{"compound": "bare p(2x2) Si(100) slab with buckled Si–Si dimers", "system": "band of the scissor of CH2 bonded to C and N (mixed with the antisymmetric deformation of CH3 bonded to C; antisymmetric deformation of CH3 bonded to N; 2 modes per cell) at the reacting site after the step Hf(NEtMe)4 → Hf(NEtMe)3* + NEtMe*, cell area 1.2 nm²", "method": "r²SCAN+rVV10", "remark": "not checked against measurements; this method's intensities are noisy on Si and Ge, and weak ones by twofold or more; the product may have lower forms", "per-cell infrared absorption intensity for light polarized normal to the surface [km/mol]": 0.7}
{"compound": "gas-phase reaction Zr(OMe)3(OEt) → Zr(OMe)3 + OEt", "method": "PBE0-D3(BJ)", "remark": "not checked against measurements", "bond dissociation enthalpy at 298 K [kJ mol⁻¹]": 447.7, "reaction entropy change at 298 K, 1 bar [J/(mol K)]": 187}
{"compound": "gas-phase dissociative ionization e⁻ + SnCl2(NMe3) → SnCl(NMe3) + Cl⁺ + 2 e⁻", "method": "r²SCAN-D4//ωB97X-D3(BJ)", "remark": "not checked against measurements", "reaction threshold energy from thermochemistry at 0 K [eV]": 17.20}
{"compound": "adsorbate-free Si(001)-(2×1)", "system": "reaction GeH4(g) → GeH3* + H* (dissociative adsorption; GeH3 goes to the Ga atom and H to the Si atom) at the two atoms of one dimer (bare Si and bare Ga), 2.36 nm² surface cell", "method": "RPBE//r²SCAN+rVV10", "remark": "not checked against measurements", "precursor-state adsorption energy before reaction (negative = bound) [eV]": 0.05, "reaction energy relative to the separated reactants [eV]": -1.11}
{"compound": "an isolated pair of neutral Cs and Pb atoms", "system": "lowest electronic state found, spin-unrestricted", "method": "scalar-relativistic r²SCAN", "N_α − N_β at R = 1 Å": 1, "N_α − N_β at R = 1.1 Å": 1, "N_α − N_β at R = 1.2 Å": 1, "N_α − N_β at R = 1.3 Å": 1, "N_α − N_β at R = 1.4 Å": 1, "N_α − N_β at R = 1.5 Å": 1}
{"compound": "gaseous SnOF⁺", "system": "singlet, cation of: fluorooxotin", "method": "B2GP-PLYP-D3(BJ)//ωB97X-D3(BJ)", "remark": "a ground state's spin is unsure", "electronic energy difference (triplet minus singlet) [eV]": 0.24}
{"compound": "the aqueous cleavage of the Si-N bond of Si(OH)2-NH in the ring Si(OH)2NH(SiH2NH)2 (a cluster model of silicon nitride) by HF", "system": "3 further explicit waters, etchant at 1 mol/L, associative path", "method": "PBE0-D3(BJ)/SMD//B3LYP-D4", "remark": "this method missed its lab check; ωB97M-V's Si-N barriers are far below those from measured etch rates", "ΔG‡(25 °C, largest rise from reactants or any earlier minimum) [kJ mol⁻¹]": 44.6, "log10(k_Eyring/s⁻¹) per bond at 25 °C with 1 mol/L etchant": 5.0}
{"compound": "bare Ru(0001)", "system": "reaction MoO2Cl2 → MoO2Cl* + Cl* at a full inhibitor layer of butanal (bound by butanal → C4H7O* + ½ H2; 3.8 per nm²), less one molecule per cell,, 1.57 nm² cell, gas at 10 Pa", "method": "transition-state theory on optB88-vdW//r²SCAN+rVV10", "remark": "not checked against measurements; the inhibitors move aside, over an unknown barrier; with estimated vibrations", "log10 of the gross forward rate per site in s⁻¹ at 400 °C, not corrected for the reverse reaction": 4.2}
{"compound": "gaseous CrS3", "system": "name: chromium trisulfide", "method": "ωB97M-V//ωB97X-D3(BJ)", "remark": "spin-contaminated", "Cr 3d AO contribution to the excess-electron MO (optimized anion) [%]": 88, "Cr 4s AO contribution to the excess-electron MO (optimized anion) [%]": 6, "root-mean-square radius of the excess electron's orbital at the optimized anion geometry [angstrom]": 1.0}
{"compound": "a single Mo adatom at a close-packed step, with In in every second site of its edge, of Mo(110)", "method": "transition-state theory on PBEsol with r²SCAN+rVV10's prefactor", "remark": "the same calculation in r2SCAN+rVV10 missed its lab check on barriers; the adatom is metastable, as it's lower once it enters or rearranges the surface; the added element's arrangement is assumed", "hop frequency per pathway on the terrace at 25 °C [s⁻¹]": 100, "hop frequency per pathway on the terrace at 100 °C [s⁻¹]": 12000, "hop frequency per pathway on the terrace at 250 °C [s⁻¹]": 2.6e+06, "hop frequency per pathway on the terrace at 400 °C [s⁻¹]": 5.3e+07}
{"compound": "elementary step CH₂CCCHCHCHCO* + * → CH₂CCCHCHCH* + CO* on Rh(211)", "method": "rev-vdW-DF2", "remark": "not checked against measurements", "ΔE of reaction with adsorbates at infinite separation [eV]": -0.74}
{"compound": "amorphous oxide with a metal composition of In:Ga:Zn = 2:1:1", "system": "O atom (bonded to 3 In and 1 Ga; 2.47 Å from the defect) at interstitial H (charge -1; as a hydroxyl; nearest metals Zn at 2.4 Å, Zn at 2.5 Å, In at 2.6 Å, In at 2.8 Å and In at 3.0 Å)", "method": "DFT (r2SCAN)", "remark": "such values missed their lab check; a learned potential made the glass; metals trap two of the electrons, and in HSE06 such forms are almost never as stable as charge +1", "oxygen-17 quadrupolar coupling C_Q [MHz]": 3.27, "asymmetry parameter η of the electric field gradient tensor": 0.75}